* amorphous SiO2 with 4.1 OH per nm², reaction O-[C4H12NSi]* + Mo(NtBu)2(NMe2)2 → O-Mo(NtBu)2(NMe2)* + [C4H12NSi]NMe2 (Mo(NtBu)2(NMe2)2 = bis(tert-butylimido)bis(dimethylamido)molybdenum) at a full inhibitor layer of bis(dimethylamino)dimethylsilane (bound by SiMe2(NMe2)2 + H* → SiC4H12N* + C2H7N; 2.1 per nm²), 1.45 nm² cell, gas at 10 Pa: transition-state theory on ωB97M-V//r2SCAN+rVV10 (remark: not checked against measurements; from a constrained structure, not a true saddle; one patch of a glass that a learned potential made; the slab has a lower form; with estimated vibrations) log10 of the net rate per site in s⁻¹, ignoring competing reactions (150 °C) -19.7, log10 of the net rate per site in s⁻¹, ignoring competing reactions (250 °C) -17.5, log10 of the net rate per site in s⁻¹, ignoring competing reactions (350 °C) -16.0